ωB97X-D3(BJ) gives the entrance-channel complex of the gas-phase Sn(CH3)F3 + HF → SnF4 + CH4 protolysis (spin singlet) a Sn-C bond length (bond that breaks during the reaction) of 2.09 angstrom, a Mayer bond index of the Sn-C bond that the reaction cleaves of 1.10, a H-F bond length (bond that breaks during the reaction) of 0.95 angstrom, a Mayer bond index of the H-F bond that the reaction cleaves of 0.90, a d(Sn–F) for the bond formed by the reaction of 2.82 angstrom and a Mayer bond order (MBO) of the Sn–F bond created during the reaction of 0.14.
ωB97X-D3(BJ) predicts that the post-reactive complex for AlH(CH3)2 + SnCl4 → AlH(CH3)Cl + Sn(CH3)Cl3 (ligand exchange, gas phase) (spin singlet) has a d(Sn–C) for the bond formed by the reaction of 2.10 angstrom and a Mayer bond order (MBO) of the Sn–C bond created during the reaction of 1.10.